Calculated properties

## YPtSb(110) (F-43m)/CdTe(110) (F-43m) interface
r²SCAN+rVV10 with HSE06 band edges results
valence band discontinuity ΔE_v (positive if higher in YPtSb): 1.60 eV
conduction band discontinuity ΔE_c (positive if higher in YPtSb): 0.95 eV

## Ta(110) bonded to Ti-terminated TiB2(0001)
r²SCAN+rVV10 results
remark: this method failed its lab check
ideal work of separation: 5.15 J/m2
work of adhesion (capped at twice the metal surface energy): 5.15 J/m2
equilibrium wetting angle θ_eq: 37 °

## crystalline Ta3Ni/HfSiO4, with 2 interfacial O atoms per nm²
r²SCAN results
remark: a learned potential made the glass; this method failed its lab check
Φ_m,eff: 4.305 eV

## ZnS(110) (F-43m)/LaAsTe(001) (Pnma) interface
r²SCAN+rVV10 with HSE06 band edges results
valence band discontinuity ΔE_v (positive if higher in ZnS): -2.07 eV
conduction band discontinuity ΔE_c (positive if higher in ZnS): 0.87 eV

## Si substituting for Ga at the Pt(001)/GaAs(001) interface, 1.56·10¹⁴ at./cm²
HSE results
remark: a coarse k-mesh; a lone dopant may differ; an idealized interface; the same calculation in r2SCAN failed its lab check on Si and Ge
change in n-type Schottky barrier height (doped − undoped): -0.06 eV

## Ti5Si4(001) (P41212)/AlGaAs2(100) (P-4m2) [zincblende (110)]
r²SCAN+rVV10 results
shortest film–substrate distance: 2.36 angstrom
interface dipole: -0.79 eV

## bilayer GaTe
r²SCAN+rVV10 results
remark: this method failed a lab check: work of separation
W_sep: 0.228 J/m2

## ZrSi2/Si(100) interface, with segregated Al
r²SCAN with HSE06 band edges results
remark: this method failed its lab check
n-type Schottky barrier height: 0.51 eV
p-type Schottky barrier height: 0.61 eV